Calculated properties

At the DFT (LDA) level, BaAl4 (I4/mmm) (+1.5% biaxial strain in the (001) plane) shows a strain perpendicular to the (001) plane of -0.968 %. According to DFT (LDA), defect chalcopyrite CdAl2Te4 (I-4) (+3% biaxial strain in the (001) plane) has a strain perpendicular to the (001) plane of -3.526 %. According to DFT (LDA), BrCsI₂Sn (P4/mmm) (+2.4% biaxial strain in the (001) plane) has a strain perpendicular to the (001) plane of -0.481 %. According to DFT (PBEsol), ordered GaP₀.₅Sb₀.₅ (P-4m2) (+1% biaxial strain in the (001) plane) has a strain perpendicular to the (001) plane of -0.886 %. At the DFT (LDA) level, Ag₆InSn (P4/mmm) (+3% biaxial strain in the (001) plane) shows a strain perpendicular to the (001) plane of -4.769 %. According to DFT (PBEsol), IrCo2Cu2Al10 (P4mm) (+2% biaxial strain in the (001) plane) (remark: doubtful) has a strain perpendicular to the (001) plane of -1.071 %. At the DFT (PBEsol) level, Te₈TiW (P422) (+2.4% biaxial strain in the (001) plane) shows a strain perpendicular to the (001) plane of -0.850 %. According to DFT (PBE), F₇K₂Mn₂Rb (I4/mmm) (+1% biaxial strain in the (001) plane) (remark: not the ground state) has a strain perpendicular to the (001) plane of -0.809 %. At the DFT (LDA) level, HfO₆Pb₂Ti (P4mm) (+3% biaxial strain in the (001) plane) shows a strain perpendicular to the (001) plane of -2.463 %. At the DFT (PBEsol) level, HfZrGe2O8 (P422) (+1.2% biaxial strain in the (001) plane) shows a strain perpendicular to the (001) plane of -0.734 %. According to DFT (PBEsol), Mn₃NNi (P-4m2) (-1.2% biaxial strain in the (001) plane) has a strain perpendicular to the (001) plane of 0.657 %. According to DFT (r2SCAN), CGeSi₂ (I-42d) (-1% biaxial strain in the (001) plane) has a strain perpendicular to the (001) plane of 0.745 %. According to DFT (r2SCAN), stannite Cu2CdSnS4 (I-42m) (-2.4% biaxial strain in the (001) plane) has a strain perpendicular to the (001) plane of 3.186 %. According to DFT (PBEsol), Al₂FeLa₃O₉ (P4/mmm) (-3.6% biaxial strain in the (001) plane) has a strain perpendicular to the (001) plane of 2.804 %. According to DFT (PBEsol), ordered InP₀.₅As₀.₅ (P-4m2) (+1.5% biaxial strain in the (001) plane) has a strain perpendicular to the (001) plane of -1.671 %. At the DFT (PBE) level, Ba2HgZnO4 (P4/mmm) (+2% biaxial strain in the (001) plane) shows a strain perpendicular to the (001) plane of -1.278 %.